DFT results

Crystal	Symmetry	Method	Remark	Result
Na2Cr2TiTe6	C2/m	HSE06	-	calculated band gap 0.22 eV
Ba2Pd5Ge4	Cmce	r²SCAN	metallic, and in good metals electrons carry most of the heat	bulk over shear modulus 2.55; longitudinal sound speed 4.04 km/s; transverse sound speed 2.05 km/s; mean sound speed 2.30 km/s; Debye temperature 247 K; minimum lattice thermal conductivity 0.59 W/(m K)
Tm3O4Cl	Cmcm	r²SCAN	-	distance to the next valence band 0.00 eV
Mn2PaTaO8	Imm2	r2SCAN+U	-	effective density of valence states at 300 K 2.4e+19 per cm³; distance to the next valence band of its spin 0.18 eV; distance to the valence top of the other spin 1.17 eV
SrPbIn2I6	R3	r2SCAN+rVV10	-	electrons per atom (filled shells, I 5p) 5.4; band centre from the valence band top (filled shells, I 5p) -2.04 eV
RhCu6Au	P4/mmm	r²SCAN	-	interband ε2 (0.5 eV) 73; interband ε2 (0.75 eV) 41; interband ε2 (1 eV) 32; interband ε2 (1.25 eV) 40; interband ε2 (1.5 eV) 29; interband ε2 (2 eV) 19
ordered Ta0.25Nb0.75Mo	Pmmm	r²SCAN	-	colour CIELAB (L*) 78; colour CIELAB (a*) 3; colour CIELAB (b*) -2; colour CIELAB (C*) 4
Zr2Mn2In	Cmmm	r²SCAN	-	magnetisation 0.91 T; spin polarisation at Fermi level -2 %
C8H24La2O20P4	P-1	r2SCAN+rVV10	-	density 2.50 g/cm³
BaAg2BiAs	P4/nmm	r2SCAN+rVV10	-	unscreened plasma energy of free electrons 4.39 eV; least unscreened plasma energy over polarisations 1.11 eV; lowest plasmon 11.51 eV; sunlight absorbed by an opaque piece 50 %; daylight through a 10 nm film 34 %; width of hyperbolic range 0.73 eV
SrNiAl4Si2	P4/mmm	r²SCAN	-	mean interband ε2 from 800 to 2500 nm 20
YZrIrO6	P-31c	r²SCAN	-	formation energy -2.56 eV/atom